Computed values

According to PBE0-D3(BJ) on r2SCAN+rVV10 geometries, the reaction Sn-O + NH3 → Sn-NH2 + H-O of one molecule with one Sn-O bond in amorphous SnO2 (at one 2.04 Å bond picked for a low product, with the attacked Sn bonded to 6 O, and the leaving O to 2 Sn at an angle of 141° to the bond) (remark: barely checked against measurements; a learned potential made the glass; other bonds change too; probably about 0.2 eV too low, to judge by coupled cluster on molecules; the search is unsure in glasses with a metal) has a barrier height ΔE‡ relative to the infinitely separated molecule and glass of 0.26 eV and an E_act with respect to the molecule's most favorable state next to the bond of 0.18 eV.
According to r2SCAN+rVV10, the reaction N-Al(NH2)(OiPr)* + NH3 → N-Al(NH2)2* + iPrOH (co-reactant's ligand exchange; following N-H* + AlMe2(OiPr) → N-AlMe(OiPr)* + CH4 and then N-AlMe(OiPr)* + NH3 → N-Al(NH2)(OiPr)* + CH4; the grafted Al is bonded to one N and two NH2 of the surface) on β-Si3N4(0001) surface with 6.0 NH2/nm² and 6.0 NH/nm² (1.50 nm² cell) (remark: this method missed its lab check on barriers) has a ΔETS (vs. separated reactants) of 1.09 eV and a reverse activation barrier Ea,r with respect to the adsorbed products of 0.85 eV.
At the r2SCAN on r2SCAN+rVV10 geometries level, the reaction Si-O + H2S → Si-SH + H-O of one molecule with one Si-O bond in non-crystalline SiO2 with 1 mol of OH per 6 mol of Si (simulation cell Si36O75H6) (at one 1.63 Å bond picked for a low transition state, with the attacked Si bonded to 4 O, and the leaving O to 2 Si at an angle of 136° to the bond) (remark: barely checked against measurements; the glass is a bond-switching model; probably about 0.2 eV too low, to judge by coupled cluster on molecules) shows a barrier height ΔE‡ relative to the infinitely separated molecule and glass of 1.26 eV and an E_act with respect to the molecule's most favorable state next to the bond of 1.37 eV.
According to rev-vdW-DF2 on r2SCAN+rVV10 geometries, the reaction Si-O + CH3OH → Si-OCH3 + H-O of one molecule with one Si-O bond in amorphous SiOCN with 11% H (modelled as Si40O40N18C10H14) (at one 1.62 Å bond picked as typical, with the attacked Si bonded to 2 O and 2 N, and the leaving O to 2 Si at an angle of 130° to the bond) (remark: barely checked against measurements; the glass is a bond-switching model; probably about 0.2 eV too low, to judge by coupled cluster on molecules) has a barrier height ΔE‡ relative to the infinitely separated molecule and glass of 2.45 eV and an E_act with respect to the molecule's most favorable state next to the bond of 2.49 eV.
At the rev-vdW-DF2 on r2SCAN+rVV10 geometries level, the reaction Si-Si + CH3OH → Si-OCH3 + H-Si of one molecule with one Si-Si bond in hydrogenated amorphous silicon carbide (SiC:H) with 42% H (modelled as Si40C44H60) (at one 2.39 Å bond picked for a low transition state, with the attacked Si bonded to 2 C and 2 Si, and the leaving Si to 1 H, 2 C and 1 Si at angles of 98°, 116° and 116° to the bond) (remark: barely checked against measurements; the glass is a bond-switching model; probably about 0.2 eV too low, to judge by coupled cluster on molecules) shows a barrier height ΔE‡ relative to the infinitely separated molecule and glass of 1.73 eV and an E_act with respect to the molecule's most favorable state next to the bond of 1.39 eV.
At the r2SCAN+rVV10 level, the reaction Si-O + HBr → Si-Br + H-O of one molecule with one Si-O bond in a-SiO_x with x = 1.75 (simulation cell: Si40O70) (at one 1.65 Å bond picked for a low transition state, with the attacked Si bonded to 3 O and 1 Si, and the leaving O to 2 Si at an angle of 135° to the bond) (remark: barely checked against measurements; the glass is a bond-switching model; probably about 0.2 eV too low, to judge by coupled cluster on molecules) shows a barrier height ΔE‡ relative to the infinitely separated molecule and glass of 0.30 eV and an E_act with respect to the molecule's most favorable state next to the bond of 0.48 eV.
According to rev-vdW-DF2//r2SCAN+rVV10, the etch step (*O)2SiF2 + Cl(g) → (*O)SiClF2 + *O• (Cl• breaking the Si-O back bond, from the Si side) on amorphous SiO2 with 4.1 F/nm² (at a site where one Si atom starts bonded to F at 1.56, F at 1.58, O at 1.60, O at 1.61 Å, 1.45 nm² cell) (remark: r2SCAN+rVV10 missed its lab check on barriers; a lower path may exist; one patch of a glass that a learned potential made; one site of one small amorphous model; semilocal DFT tends to lower or remove radicals' barriers; the surface is metastable, as it has a lower form; without the halogen atom's spin-orbit coupling) has a ΔETS (relative to the separated reactants) of 1.28 eV.
According to r2SCAN+rVV10, the reaction Si-O + HCl → Si-Cl + H-O of one molecule with one Si-O bond in BPSG oxide with atomic ratios B/Si = 3/14 and P/Si = 2/14 (simulation cell Si28B6P4O75) (mean over 3 typical bonds) (remark: barely checked against measurements; the glass is a bond-switching model; probably about 0.2 eV too low, to judge by coupled cluster on molecules; at some sites the attacked bond doesn't fully break) has a barrier height ΔE‡ relative to the infinitely separated molecule and glass of 1.53 eV and an E_act with respect to the molecule's most favorable state next to the bond of 1.96 eV.